Calculated properties

## Ti4N5 (space group C2/m)
DFT (r2SCAN) results
bulk modulus K: 246 GPa

## hexagonal indium zinc sulfide (space group P3m1)
r2SCAN+rVV10 results
formation enthalpy: -0.76 eV per atom